Relaxed structures from a DFT study of MgCp2 adsorbed on bare cubic TaN(100), distorted

They can include metastable forms and reference structures, such as a clean host or a free molecule. Learned potentials proposed many of the starting structures, and made any amorphous part.

A slab (C10H10MgN48Ta48), relaxed in r2SCAN+rVV10 with the first 32 atoms held:
117
Lattice="12.4087 0 0 0 12.4087 0 0 0 26" pbc="T T F"
N 0 0 5
N 3.102 0 5
N 6.204 0 5
N 9.306 0 5
Ta 1.551 1.551 5
Ta 4.653 1.551 5
Ta 7.755 1.551 5
Ta 10.858 1.551 5
N 0 3.102 5
N 3.102 3.102 5
N 6.204 3.102 5
N 9.306 3.102 5
Ta 1.551 4.653 5
Ta 4.653 4.653 5
Ta 7.755 4.653 5
Ta 10.858 4.653 5
N 0 6.204 5
N 3.102 6.204 5
N 6.204 6.204 5
N 9.306 6.204 5
Ta 1.551 7.755 5
Ta 4.653 7.755 5
Ta 7.755 7.755 5
Ta 10.858 7.755 5
N 0 9.306 5
N 3.102 9.306 5
N 6.204 9.306 5
N 9.306 9.306 5
Ta 1.551 10.858 5
Ta 4.653 10.858 5
Ta 7.755 10.858 5
Ta 10.858 10.858 5
N 4.612 1.363 7.106
N 10.85 1.373 7.137
N 1.586 1.743 7.119
N 7.787 1.714 7.131
Ta 3.317 3.104 7.141
Ta 9.474 3.112 7.114
N 1.583 4.463 7.126
N 7.777 4.478 7.117
N 4.632 4.837 7.116
N 10.856 4.841 7.142
Ta 2.915 6.206 7.133
N 4.627 7.55 7.106
N 10.878 7.601 7.102
N 1.568 7.946 7.118
N 7.764 7.912 7.098
Ta 3.309 9.288 7.141
Ta 9.48 9.308 7.064
N 1.578 10.663 7.131
N 7.74 10.68 7.105
N 4.631 11.016 7.122
N 10.874 11.021 7.102
Ta 2.917 12.399 7.131
Ta 9.153 12.377 7.143
Ta 6.078 3.09 7.191
Ta 12.294 3.112 7.248
Ta 9.154 6.213 7.177
Ta 6.081 9.274 7.215
Ta 0.138 12.395 7.245
Ta 6.3 12.4 7.237
Ta 0.135 6.215 7.264
Ta 6.322 6.21 7.253
Ta 12.279 9.319 7.296
N 9.241 9.335 9.137
Ta 1.489 1.493 9.21
Ta 4.783 1.504 9.22
Ta 7.653 1.454 9.235
Ta 10.969 1.595 9.215
Ta 1.479 4.662 9.221
Ta 4.759 4.708 9.217
Ta 7.62 4.74 9.219
Ta 1.479 7.699 9.217
Ta 4.738 7.705 9.21
Ta 1.484 10.864 9.224
Ta 4.787 10.97 9.236
N 3.148 3.096 9.344
N 9.305 3.072 9.31
Ta 10.983 4.495 9.271
Ta 7.668 7.763 9.336
Ta 10.935 7.895 9.339
N 3.147 9.313 9.33
Ta 7.695 10.95 9.275
N 9.327 0.029 9.358
N 3.074 6.191 9.43
N 9.325 6.184 9.417
Ta 10.929 10.753 9.38
N 3.094 12.404 9.421
N 6.166 9.334 9.499
N 6.24 3.107 9.569
N 12.344 6.201 9.6
N 12.373 12.384 9.633
N 0.127 3.046 9.678
N 0.142 9.297 9.663
N 6.174 6.217 9.807
N 6.197 0.029 9.906
H 11.126 3.552 11.519
Mg 9.542 6.39 11.478
C 8.473 8.359 11.505
C 10.091 8.523 11.476
C 10.332 10.072 11.468
C 8.002 9.756 11.754
C 9.021 10.659 11.783
H 8.445 3.486 11.876
C 10.527 4.297 12.038
H 6.976 9.982 12.024
H 8.885 11.707 12.034
H 11.119 10.392 12.16
C 9.129 4.193 12.324
H 8.115 7.762 12.374
H 10.511 8.15 12.43
C 11.076 5.273 12.919
H 12.113 5.575 12.953
C 8.827 5.119 13.34
C 10.031 5.784 13.709
H 7.851 5.288 13.772
H 10.121 6.558 14.457

A slab (C10H10MgN48Ta48), relaxed in rev-vdW-DF2 with the first 32 atoms held:
117
Lattice="12.4534 0 0 0 12.4534 0 0 0 26.0936" pbc="T T F"
N 0 0 5.018
N 3.113 0 5.018
N 6.226 0 5.018
N 9.339 0 5.018
Ta 1.557 1.557 5.018
Ta 4.67 1.557 5.018
Ta 7.783 1.557 5.018
Ta 10.897 1.557 5.018
N 0 3.113 5.018
N 3.113 3.113 5.018
N 6.226 3.113 5.018
N 9.339 3.113 5.018
Ta 1.557 4.67 5.018
Ta 4.67 4.67 5.018
Ta 7.783 4.67 5.018
Ta 10.897 4.67 5.018
N 0 6.226 5.018
N 3.113 6.226 5.018
N 6.226 6.226 5.018
N 9.339 6.226 5.018
Ta 1.557 7.783 5.018
Ta 4.67 7.783 5.018
Ta 7.783 7.783 5.018
Ta 10.897 7.783 5.018
N 0 9.339 5.018
N 3.113 9.339 5.018
N 6.226 9.339 5.018
N 9.339 9.339 5.018
Ta 1.557 10.897 5.018
Ta 4.67 10.897 5.018
Ta 7.783 10.897 5.018
Ta 10.897 10.897 5.018
N 7.827 4.5 7.14
N 10.895 4.862 7.147
N 4.679 7.598 7.143
N 10.914 7.616 7.121
N 7.778 7.946 7.116
Ta 9.518 9.324 7.103
N 7.782 10.719 7.121
N 10.893 11.059 7.117
Ta 2.965 0 7.159
N 4.659 1.387 7.166
N 10.888 1.378 7.162
N 1.568 1.725 7.167
N 7.824 1.726 7.154
Ta 3.271 3.115 7.159
Ta 6.134 3.107 7.24
Ta 9.523 3.126 7.165
N 1.571 4.506 7.165
N 4.665 4.838 7.163
Ta 2.97 6.228 7.166
Ta 9.177 6.242 7.229
N 1.568 7.955 7.159
Ta 3.275 9.33 7.174
N 1.576 10.724 7.17
N 4.67 11.064 7.154
Ta 9.171 12.432 7.188
Ta 12.331 3.124 7.26
Ta 0.116 6.24 7.295
Ta 6.38 6.223 7.26
Ta 6.123 9.326 7.278
Ta 12.321 9.349 7.282
Ta 0.112 12.434 7.278
Ta 6.357 12.45 7.263
N 9.309 9.371 9.192
Ta 1.493 1.486 9.271
Ta 4.775 1.621 9.278
Ta 7.699 1.572 9.264
Ta 10.99 1.554 9.259
Ta 4.766 4.61 9.271
Ta 7.657 4.622 9.261
Ta 10.999 4.553 9.3
Ta 1.504 4.709 9.273
Ta 1.5 7.722 9.268
Ta 4.718 7.818 9.255
Ta 1.498 10.931 9.274
Ta 4.725 10.877 9.264
Ta 7.743 10.917 9.31
N 3.121 0.003 9.44
N 9.339 0.033 9.394
N 3.129 3.105 9.426
N 9.348 3.081 9.399
N 3.121 6.21 9.444
Ta 7.714 7.85 9.37
Ta 10.966 7.894 9.367
N 3.127 9.344 9.444
Ta 10.956 10.826 9.394
N 9.337 6.201 9.457
N 0.093 3.072 9.646
N 6.199 6.229 9.636
N 12.405 6.227 9.643
N 0.111 9.338 9.633
N 6.186 9.363 9.613
N 6.192 0.012 9.666
N 12.424 12.432 9.696
N 6.246 3.104 9.812
Mg 9.549 6.418 11.52
C 8.514 8.427 11.546
C 10.137 8.568 11.513
C 10.399 10.116 11.508
H 11.222 3.591 11.56
C 8.055 9.841 11.768
C 9.102 10.728 11.815
H 8.54 3.477 11.98
C 10.617 4.342 12.079
H 7.032 10.081 12.067
H 8.988 11.785 12.072
H 11.211 10.437 12.181
C 9.224 4.21 12.401
H 8.148 7.845 12.431
H 10.566 8.186 12.467
C 11.166 5.342 12.941
H 12.204 5.669 12.948
C 8.922 5.146 13.416
C 10.126 5.841 13.752
H 7.947 5.295 13.875
H 10.218 6.627 14.498

A slab (C10H10MgN48Ta48), relaxed in vdW-DF2 with the first 32 atoms held:
117
Lattice="12.7711 0 0 0 12.7711 0 0 0 26.7592" pbc="T T F"
N 0 0 5.146
N 3.193 0 5.146
N 6.385 0 5.146
N 9.578 0 5.146
Ta 1.596 1.596 5.146
Ta 4.789 1.596 5.146
Ta 7.981 1.596 5.146
Ta 11.175 1.596 5.146
N 0 3.193 5.146
N 3.193 3.193 5.146
N 6.385 3.193 5.146
N 9.578 3.193 5.146
Ta 1.596 4.789 5.146
Ta 4.789 4.789 5.146
Ta 7.981 4.789 5.146
Ta 11.175 4.789 5.146
N 0 6.385 5.146
N 3.193 6.385 5.146
N 6.385 6.385 5.146
N 9.578 6.385 5.146
Ta 1.596 7.981 5.146
Ta 4.789 7.981 5.146
Ta 7.981 7.981 5.146
Ta 11.175 7.981 5.146
N 0 9.578 5.146
N 3.193 9.578 5.146
N 6.385 9.578 5.146
N 9.578 9.578 5.146
Ta 1.596 11.175 5.146
Ta 4.789 11.175 5.146
Ta 7.981 11.175 5.146
Ta 11.175 11.175 5.146
N 11.335 11.289 7.236
N 4.709 1.4 7.318
N 1.668 1.81 7.301
Ta 9.706 3.253 7.323
N 1.647 4.618 7.337
N 4.732 4.961 7.343
N 4.694 7.76 7.329
N 11.144 7.956 7.306
N 7.996 8.115 7.284
N 1.587 8.187 7.324
Ta 9.635 9.775 7.312
N 7.815 11.062 7.337
Ta 0.193 0.013 7.414
N 11.145 1.435 7.359
N 8.05 1.656 7.354
Ta 3.439 3.18 7.363
Ta 6.231 3.158 7.404
N 7.969 4.617 7.382
N 11.173 4.998 7.438
Ta 0.138 6.417 7.446
Ta 2.935 6.407 7.362
Ta 9.447 6.364 7.386
Ta 6.192 9.509 7.393
Ta 3.389 9.553 7.373
N 1.606 10.983 7.353
N 4.738 11.31 7.363
Ta 9.545 12.587 7.372
Ta 2.951 12.759 7.373
Ta 6.41 0.005 7.52
Ta 12.711 3.206 7.469
Ta 6.439 6.397 7.504
Ta 12.671 9.59 7.625
N 9.439 9.56 9.417
Ta 7.87 1.43 9.541
Ta 1.483 1.664 9.519
Ta 11.344 1.682 9.528
Ta 1.453 4.661 9.547
Ta 1.459 7.968 9.545
N 3.181 9.575 9.549
N 3.182 0.005 9.612
Ta 4.958 1.516 9.55
N 9.655 3.135 9.568
N 3.205 3.196 9.579
Ta 11.349 4.568 9.578
Ta 4.903 4.912 9.551
Ta 7.773 4.96 9.562
N 3.152 6.372 9.615
Ta 4.924 7.852 9.556
Ta 1.446 11.095 9.562
Ta 4.942 11.349 9.575
Ta 7.861 11.292 9.583
N 9.588 12.769 9.633
Ta 7.857 7.976 9.658
Ta 11.22 8.102 9.689
N 6.312 9.61 9.73
Ta 11.169 11.01 9.748
N 6.443 3.197 9.773
N 9.546 6.343 9.766
N 12.688 6.373 9.849
N 12.729 12.716 9.821
N 0.089 9.543 10.094
N 6.362 0.04 10.326
N 0.071 3.119 10.277
N 6.32 6.383 10.309
C 10.316 8.712 11.847
Mg 9.766 6.484 11.884
C 8.681 8.553 11.871
C 10.552 10.286 11.858
C 8.215 9.943 12.191
C 9.227 10.861 12.213
H 8.779 3.498 12.328
H 11.463 3.827 12.42
H 7.191 10.155 12.476
H 9.093 11.899 12.497
H 11.345 10.583 12.553
H 8.313 7.905 12.689
C 9.303 4.284 12.849
H 10.742 8.333 12.791
C 10.724 4.484 12.851
C 8.721 5.257 13.705
C 11.007 5.578 13.73
H 7.667 5.366 13.913
H 11.989 5.957 13.97
C 9.774 6.052 14.254
H 9.655 6.873 14.945
